Relaxed structures from a DFT study of Sb on As's site at the Ga core of the 90° Shockley partial in GaAs (F-43m)

They can include metastable forms and reference structures, such as a clean host or a free molecule. Learned potentials proposed many of the starting structures, and made any amorphous part.

The defect in the dipole's cell (As287Ga288Sb), relaxed in r2SCAN:
576
Lattice="19.6274 -19.6999 0.0151 21.968 19.6999 -0.0305 0 0 16.0337" pbc="T T T"
As 20.43 -16.825 0.011
Ga 22.722 -15.997 0.011
As 15.681 -13.532 0.011
As 22.623 -13.539 0.007
Ga 18.002 -12.709 0.012
As 10.982 -10.255 0.021
As 17.97 -10.249 0.008
Ga 20.29 -9.433 0.005
As 20.324 -6.974 0.005
As 27.199 -6.988 -0.002
Ga 22.641 -6.151 0.001
Ga 29.503 -6.201 0.017
Ga 8.595 -6.117 0.021
As 8.502 -3.66 0.02
As 22.765 -3.691 -0.002
As 29.56 -3.743 0.011
Ga 3.807 -2.864 0.017
Ga 18.192 -2.867 -0.003
Ga 1.107 0.416 0.026
As 35.445 2.826 0.005
As 21.148 2.874 -0.008
Ga 23.477 3.71 -0.009
Ga 37.757 3.71 -0.011
Ga 16.657 3.762 -0.007
As 30.603 6.105 0.031
As 16.717 6.194 0.001
As 23.585 6.165 -0.004
Ga 19.009 6.996 -0.005
Ga 25.913 6.978 0.001
Ga 32.94 6.958 0
As 12.132 9.413 -0.016
As 19.025 9.442 0.001
As 25.947 9.438 -0.001
Ga 14.428 10.206 0.023
Ga 21.321 10.267 -0.007
Ga 28.273 10.262 0.012
As 21.279 12.721 -0.01
As 28.245 12.726 -0.005
Ga 16.685 13.464 -0.01
Ga 23.582 13.545 -0.012
As 23.471 16 -0.02
Ga 18.846 16.798 -0.019
As 3.45 -0.413 0.085
Ga 7.909 0.405 0.065
Ga 30.588 3.62 0.085
As 14.402 12.644 0.067
Ga 31.87 -3.017 0.215
Ga 13.921 0.633 0.232
As 32.427 -0.627 0.724
Ga 11.646 0.658 1.157
As 34.72 -0.617 1.743
Ga 12.182 -6.076 1.931
As 12.234 -3.603 1.855
As 28.792 -0.475 1.948
Ga 24.331 0.428 1.93
As 10.978 2.954 1.863
Ga 8.702 7.014 1.941
As 16.982 -16.816 2.013
Ga 19.287 -15.985 2.017
As 19.171 -13.533 2.013
As 26.043 -13.499 1.984
Ga 14.473 -12.745 2.017
Ga 21.477 -12.715 2.009
As 14.467 -10.265 2.009
As 21.439 -10.26 2.006
As 28.304 -10.255 1.986
Ga 30.614 -9.509 1.999
Ga 9.816 -9.395 2.03
Ga 16.802 -9.432 2.014
Ga 23.74 -9.432 2.005
As 30.604 -7.081 2.006
As 16.84 -6.964 2.018
As 23.768 -6.98 2.003
As 9.826 -6.907 2.018
Ga 19.177 -6.151 2.01
Ga 26.072 -6.173 1.999
As 5.021 -3.67 2.029
As 19.307 -3.691 2.014
As 26.166 -3.716 1.996
Ga 35.103 -3.036 2.008
Ga 21.644 -2.856 1.998
Ga 28.469 -2.932 2.012
Ga 14.677 -2.805 1.981
As 15.229 -0.39 2.036
As 21.979 -0.408 1.98
Ga 17.517 0.414 2.012
Ga 39.27 0.431 1.973
As 4.236 2.87 1.999
As 17.724 2.874 1.999
As 24.64 2.874 1.985
Ga 34.156 3.574 2.009
Ga 20.026 3.702 1.999
Ga 27.011 3.67 1.996
Ga 6.486 3.762 1.954
Ga 13.224 3.827 1.958
As 27.089 6.139 2
As 34.102 6.074 1.996
As 13.275 6.244 1.996
As 20.131 6.157 2
Ga 29.436 6.942 2.041
Ga 15.579 6.99 2.006
Ga 22.438 6.989 2.001
As 15.582 9.424 2.023
As 22.472 9.447 2
As 29.461 9.428 2.015
Ga 17.871 10.243 2.006
Ga 24.786 10.272 2.001
As 17.83 12.69 2.006
As 24.758 12.733 1.996
Ga 20.115 13.524 1.996
Ga 27.076 13.569 2.002
As 20.002 15.977 1.984
Ga 22.282 16.816 1.982
As 21.955 19.273 1.988
Ga 32.888 -6.304 2.114
Ga 7.342 -2.793 2.065
Ga 4.66 0.422 2.072
As 31.709 2.772 2.138
As 32.852 -3.873 2.238
As 7.05 -0.335 2.221
Ga 31.035 0.398 2.454
Sb 11.712 -0.362 3.611
Ga 11.131 -2.883 3.931
As 38.072 -0.43 3.915
Ga 27.648 0.406 3.902
Ga 35.69 0.415 3.88
Ga 9.855 3.793 3.907
As 9.846 6.228 3.934
As 20.44 -16.824 4.019
Ga 22.733 -15.996 4.022
As 15.677 -13.544 4.016
As 22.619 -13.545 4.014
Ga 18 -12.718 4.015
Ga 24.909 -12.721 4.006
As 10.982 -10.265 4.028
As 17.971 -10.259 4.012
As 24.864 -10.275 4.006
Ga 27.159 -9.477 3.995
Ga 13.306 -9.391 4.006
Ga 20.29 -9.44 4.01
As 20.327 -6.983 4.008
As 27.157 -7.043 4.003
As 13.322 -6.905 3.984
Ga 29.466 -6.335 4.01
Ga 22.64 -6.152 4.005
Ga 15.677 -6.11 4.019
Ga 8.654 -6.037 4.032
As 29.459 -3.919 3.999
As 36.234 -3.769 4.032
As 22.76 -3.697 4
As 15.778 -3.642 4.025
As 8.658 -3.544 4.04
Ga 3.78 -2.878 4.021
Ga 25.074 -2.874 3.996
Ga 18.162 -2.845 4.014
As 3.441 -0.423 4.019
As 25.35 -0.421 3.971
Ga 1.124 0.421 3.996
Ga 14.149 0.435 4.049
Ga 20.877 0.422 4.017
As 28.151 2.829 4.024
As 14.306 2.897 3.954
As 21.158 2.873 4
As 35.416 2.857 3.997
As 7.563 3.008 3.983
Ga 16.598 3.701 3.999
Ga 23.488 3.703 3.994
Ga 37.754 3.699 3.979
As 16.689 6.151 4.009
As 23.595 6.163 3.999
Ga 32.941 6.944 4.009
Ga 12.136 7.015 3.998
Ga 18.987 6.968 4.004
Ga 25.924 6.984 4.002
As 12.127 9.442 4.007
As 19.013 9.418 4.006
As 25.964 9.452 4.002
Ga 14.437 10.193 4.036
Ga 21.309 10.253 4.005
Ga 28.293 10.288 4.011
As 21.27 12.707 4
As 28.29 12.767 4.002
Ga 16.685 13.481 4.018
Ga 23.57 13.532 3.998
As 23.452 15.986 3.989
Ga 18.848 16.818 3.981
As 18.529 -0.402 4.066
Ga 30.57 3.612 4.133
As 30.597 6.097 4.074
As 14.42 12.622 4.077
Ga 31.668 -3.044 4.242
Ga 8.04 0.627 4.339
As 31.155 -0.64 4.77
Ga 10.239 0.658 5.454
As 28.852 -0.622 5.761
As 34.775 -0.481 5.928
Ga 39.247 0.419 5.929
As 10.931 2.964 5.918
As 16.959 -16.826 6.017
Ga 19.271 -15.997 6.021
As 19.161 -13.541 6.022
As 26.042 -13.502 6.025
Ga 14.51 -12.704 6.02
Ga 21.469 -12.724 6.019
As 21.431 -10.268 6.016
As 28.307 -10.261 5.998
As 14.486 -10.238 6.007
Ga 30.608 -9.485 6.027
Ga 9.817 -9.4 6.034
Ga 16.817 -9.423 6.015
Ga 23.732 -9.443 6.008
As 30.601 -7.055 6.037
As 16.854 -6.963 6.008
As 23.754 -6.993 6.01
As 9.825 -6.913 6.034
Ga 19.187 -6.151 6.01
Ga 26.058 -6.202 6.009
Ga 12.178 -6.076 6.022
As 26.126 -3.756 6.009
As 4.986 -3.708 6.02
As 19.317 -3.695 6.005
As 12.228 -3.599 6.019
Ga 28.425 -3.026 5.984
Ga 21.652 -2.862 6.006
Ga 35.076 -2.945 6.018
Ga 7.29 -2.826 6.029
Ga 14.64 -2.779 6.048
As 21.992 -0.416 6.013
Ga 24.309 0.439 5.995
As 4.233 2.874 6.016
As 17.704 2.867 6.009
As 24.623 2.884 6.007
Ga 13.236 3.716 5.971
Ga 20.019 3.689 6.003
Ga 26.978 3.699 6.001
Ga 34.235 3.69 6.039
Ga 6.497 3.759 6.02
As 20.125 6.148 6.007
As 13.256 6.165 5.989
As 27.077 6.159 6.014
As 34.155 6.152 6.012
Ga 8.708 6.999 5.957
Ga 15.554 6.961 6.016
Ga 22.435 6.976 6.004
As 15.573 9.402 6.037
As 22.467 9.433 6.007
As 29.455 9.445 6.024
Ga 17.867 10.221 6.011
Ga 24.781 10.254 6.006
As 17.837 12.667 6.01
As 24.744 12.712 6.002
Ga 20.114 13.529 6.002
Ga 27.059 13.539 6.001
As 20.002 15.986 5.99
Ga 22.284 16.825 5.992
As 21.97 19.285 5.966
Ga 32.896 -6.292 6.091
As 6.719 -0.419 6.119
Ga 4.448 0.409 6.066
Ga 17.35 0.419 6.076
Ga 29.421 6.97 6.05
As 32.865 -3.858 6.172
As 14.967 -0.33 6.202
As 31.909 2.824 6.152
Ga 32.55 0.442 6.46
As 10.165 -0.396 7.696
Ga 10.81 -2.788 7.915
As 25.511 -0.42 7.935
Ga 27.902 0.419 7.896
Ga 35.928 0.39 7.884
Ga 9.866 3.793 7.938
As 20.428 -16.826 8.028
Ga 22.72 -15.997 8.027
As 15.681 -13.533 8.028
As 22.622 -13.539 8.023
Ga 18.002 -12.709 8.028
Ga 24.904 -12.677 8.015
As 10.982 -10.256 8.042
As 17.97 -10.249 8.024
As 24.876 -10.234 8.014
Ga 13.318 -9.426 8.02
Ga 20.29 -9.433 8.021
Ga 27.181 -9.438 8.002
As 13.36 -6.957 8
As 20.324 -6.975 8.02
As 27.2 -6.99 8.013
Ga 22.641 -6.151 8.016
Ga 29.503 -6.202 8.033
Ga 8.593 -6.122 8.038
Ga 15.705 -6.14 8.017
As 36.225 -3.795 8.005
As 8.497 -3.666 8.043
As 15.83 -3.683 8.007
As 22.765 -3.691 8.014
As 29.561 -3.744 8.027
Ga 3.8 -2.868 8.037
Ga 18.192 -2.868 8.015
Ga 25.084 -2.861 8.007
As 18.552 -0.425 8.02
As 38.223 -0.438 7.967
Ga 1.091 0.415 8.044
Ga 20.867 0.423 8.001
As 35.445 2.826 8.021
As 7.629 2.88 8
As 21.147 2.872 8.011
As 28.188 2.857 7.982
As 14.363 3.001 8.006
Ga 23.476 3.709 8.009
Ga 37.757 3.71 8.006
Ga 16.645 3.751 8.013
As 30.603 6.105 8.049
As 9.835 6.221 7.966
As 16.711 6.186 8.02
As 23.584 6.163 8.014
Ga 12.138 6.982 7.991
Ga 19.004 6.991 8.013
Ga 25.912 6.976 8.019
Ga 32.94 6.957 8.019
As 12.132 9.412 8.002
As 19.021 9.437 8.018
As 25.946 9.436 8.016
Ga 14.428 10.205 8.041
Ga 21.318 10.263 8.011
Ga 28.272 10.259 8.029
As 21.276 12.718 8.008
As 28.243 12.722 8.014
Ga 16.685 13.463 8.007
Ga 23.578 13.541 8.007
As 23.465 15.996 7.998
Ga 18.846 16.798 7.998
As 3.426 -0.419 8.104
Ga 7.874 0.395 8.098
Ga 30.588 3.62 8.103
As 14.402 12.644 8.084
Ga 31.87 -3.017 8.231
Ga 13.888 0.619 8.274
As 32.428 -0.627 8.741
Ga 11.647 0.612 9.327
As 34.722 -0.617 9.76
As 12.243 -3.57 9.871
Ga 24.335 0.428 9.947
As 10.972 2.935 9.912
As 16.981 -16.817 10.029
Ga 19.285 -15.985 10.034
As 19.17 -13.533 10.029
As 26.042 -13.503 10.003
Ga 14.474 -12.748 10.035
Ga 21.476 -12.714 10.025
As 14.47 -10.268 10.03
As 21.439 -10.259 10.022
As 28.302 -10.251 10.005
Ga 30.613 -9.508 10.016
Ga 9.818 -9.389 10.049
Ga 16.803 -9.433 10.031
Ga 23.74 -9.432 10.021
As 30.603 -7.08 10.023
As 16.843 -6.965 10.034
As 23.768 -6.98 10.019
As 9.829 -6.897 10.037
Ga 19.179 -6.153 10.027
Ga 26.072 -6.172 10.014
Ga 12.18 -6.053 9.961
As 5.017 -3.672 10.047
As 19.308 -3.693 10.03
As 26.166 -3.716 10.012
Ga 35.104 -3.036 10.025
Ga 21.645 -2.857 10.015
Ga 28.469 -2.932 10.028
Ga 14.687 -2.807 9.992
As 28.793 -0.475 9.964
As 21.984 -0.41 9.999
Ga 17.505 0.412 10.042
Ga 39.266 0.43 9.992
As 4.233 2.873 10.017
As 17.72 2.869 10.017
As 24.642 2.875 10.002
Ga 34.156 3.574 10.026
Ga 20.023 3.699 10.017
Ga 27.013 3.672 10.013
Ga 6.487 3.756 9.975
Ga 13.214 3.822 9.983
As 27.091 6.141 10.017
As 34.103 6.073 10.014
As 13.27 6.241 10.016
As 20.129 6.154 10.018
Ga 8.697 7.02 9.965
Ga 15.574 6.984 10.024
Ga 22.436 6.988 10.018
As 15.58 9.42 10.041
As 22.471 9.445 10.018
As 29.464 9.432 10.033
Ga 17.869 10.24 10.024
Ga 24.785 10.271 10.019
As 17.828 12.687 10.023
As 24.758 12.731 10.014
Ga 20.113 13.522 10.014
Ga 27.076 13.568 10.021
As 19.999 15.975 10.002
Ga 22.278 16.815 10.001
As 21.948 19.271 10.008
Ga 32.888 -6.303 10.131
Ga 7.337 -2.794 10.089
As 15.213 -0.396 10.067
Ga 4.625 0.422 10.09
Ga 29.438 6.946 10.059
As 6.999 -0.344 10.235
As 31.71 2.772 10.155
As 32.852 -3.872 10.255
Ga 31.036 0.398 10.47
As 11.768 -0.362 11.646
Ga 11.195 -2.75 11.931
As 38.071 -0.431 11.934
Ga 27.65 0.407 11.918
Ga 35.69 0.414 11.898
Ga 9.858 3.803 11.94
As 20.437 -16.824 12.036
Ga 22.729 -15.994 12.039
As 15.679 -13.547 12.032
As 22.616 -13.543 12.031
Ga 18.001 -12.718 12.032
Ga 24.907 -12.721 12.023
As 10.983 -10.261 12.045
As 17.973 -10.259 12.03
As 24.863 -10.274 12.022
Ga 27.155 -9.471 12.012
Ga 13.307 -9.389 12.023
Ga 20.292 -9.441 12.027
As 20.329 -6.984 12.025
As 27.155 -7.039 12.02
As 13.326 -6.9 12
Ga 29.465 -6.333 12.026
Ga 22.641 -6.153 12.021
Ga 15.683 -6.109 12.036
Ga 8.674 -5.998 12.047
As 29.459 -3.918 12.016
As 36.233 -3.769 12.049
As 22.761 -3.697 12.017
As 15.782 -3.642 12.043
Ga 3.779 -2.877 12.04
Ga 25.075 -2.874 12.013
Ga 18.165 -2.848 12.03
As 3.43 -0.423 12.044
As 25.353 -0.421 11.988
Ga 1.117 0.421 12.018
Ga 20.882 0.422 12.033
As 28.152 2.83 12.041
As 14.289 2.873 11.969
As 21.161 2.874 12.016
As 35.416 2.856 12.014
As 7.571 3.005 12.003
Ga 16.584 3.685 12.015
Ga 23.491 3.705 12.01
Ga 37.755 3.697 11.996
As 16.682 6.139 12.026
As 9.844 6.236 11.956
As 23.599 6.166 12.016
Ga 32.942 6.946 12.026
Ga 12.134 7.018 12.016
Ga 18.981 6.962 12.02
Ga 25.928 6.99 12.018
As 12.127 9.445 12.024
As 19.01 9.414 12.022
As 25.971 9.459 12.018
Ga 21.307 10.25 12.021
Ga 28.302 10.303 12.028
As 21.269 12.706 12.017
As 28.307 12.788 12.018
Ga 16.685 13.481 12.035
Ga 23.57 13.532 12.015
As 23.451 15.985 12.006
Ga 18.847 16.817 11.999
As 8.7 -3.489 12.053
As 18.535 -0.406 12.082
Ga 14.065 0.4 12.057
Ga 30.572 3.613 12.15
As 30.598 6.099 12.091
Ga 14.436 10.194 12.053
As 14.42 12.623 12.094
Ga 31.668 -3.044 12.259
Ga 8.056 0.614 12.296
As 31.155 -0.64 12.787
Ga 10.296 0.597 13.31
As 28.853 -0.622 13.778
As 34.775 -0.481 13.946
Ga 39.247 0.419 13.949
As 10.939 2.918 13.918
As 16.959 -16.826 14.035
Ga 19.271 -15.997 14.039
As 19.16 -13.541 14.04
As 26.042 -13.501 14.04
Ga 14.512 -12.706 14.035
Ga 21.469 -12.723 14.037
As 21.431 -10.267 14.034
As 28.304 -10.251 14.014
As 14.489 -10.241 14.02
Ga 30.608 -9.482 14.044
Ga 9.819 -9.391 14.048
Ga 16.818 -9.423 14.031
Ga 23.731 -9.442 14.025
As 16.856 -6.963 14.025
As 23.754 -6.992 14.028
As 9.829 -6.9 14.048
Ga 19.189 -6.152 14.027
Ga 26.058 -6.201 14.027
Ga 12.178 -6.054 14.024
As 26.127 -3.755 14.026
As 4.998 -3.697 14.034
As 19.318 -3.697 14.023
As 12.233 -3.565 14.023
Ga 28.425 -3.026 14.001
Ga 21.654 -2.863 14.023
Ga 35.076 -2.944 14.035
Ga 7.305 -2.805 14.035
As 21.997 -0.416 14.028
Ga 24.313 0.44 14.011
As 4.232 2.878 14.031
As 17.705 2.868 14.022
As 24.625 2.885 14.023
Ga 13.23 3.714 13.981
Ga 20.02 3.69 14.016
Ga 26.979 3.701 14.017
Ga 6.496 3.758 14.034
As 20.126 6.149 14.023
As 13.255 6.164 14.003
As 27.079 6.161 14.03
As 34.156 6.152 14.029
Ga 8.703 7.012 13.971
Ga 15.554 6.959 14.031
Ga 22.436 6.978 14.019
As 22.47 9.436 14.022
As 29.458 9.451 14.04
Ga 17.867 10.22 14.027
Ga 24.784 10.259 14.022
As 17.837 12.666 14.026
As 24.75 12.718 14.017
Ga 20.114 13.529 14.019
Ga 27.066 13.549 14.015
As 20.002 15.987 14.007
Ga 22.284 16.826 14.009
As 21.971 19.285 13.989
As 30.601 -7.053 14.054
Ga 32.896 -6.291 14.108
Ga 14.646 -2.781 14.07
As 6.749 -0.394 14.117
Ga 4.467 0.415 14.076
Ga 17.345 0.421 14.078
Ga 34.235 3.69 14.056
Ga 29.422 6.975 14.066
As 15.573 9.401 14.053
As 32.865 -3.857 14.189
As 14.957 -0.332 14.196
As 31.909 2.824 14.169
Ga 32.55 0.442 14.477
As 10.181 -0.402 15.597
Ga 10.817 -2.783 15.934
Ga 27.902 0.419 15.913
Ga 35.928 0.391 15.901
Ga 9.868 3.795 15.925
Ga 24.904 -12.675 16.03
As 24.876 -10.232 16.031
Ga 13.318 -9.426 16.027
Ga 27.18 -9.435 16.02
As 13.361 -6.958 15.999
Ga 15.704 -6.139 16.032
As 36.225 -3.795 16.022
As 15.829 -3.681 16.03
Ga 25.084 -2.861 16.025
As 18.553 -0.424 16.022
As 25.51 -0.42 15.953
As 38.222 -0.437 15.985
Ga 20.868 0.424 16.01
As 7.631 2.887 16.015
As 28.187 2.858 15.999
As 14.377 3.016 16.013
As 9.836 6.224 15.968
Ga 12.139 6.983 16.005
